diamond (C), F_C, charge +2, spin 1/2, about C3v symmetry, nucleus: F with 1 C at 1.46 Å, part of the defect, 1.95 Å from the atom with the most spin | r2SCAN on HSE06 geometries (remark: in a test radical the isotropic part was over 25% off the all-electron value) | ¹⁹F isotropic hfc constant 3034 MHz | ¹⁹F dipolar hyperfine coupling T (A∥ = A_iso + 2T) -2.89 MHz
MoSi2 in #139, zinc diffusion by exchange with a vacancy, replacing silicon, with a silicon-site vacancy as its partner | optB86b-vdW on r2SCAN geometries (remark: not checked against measurements; may not be converged with the cell's size) | solute–vacancy binding energy (positive = attractive) -0.40 eV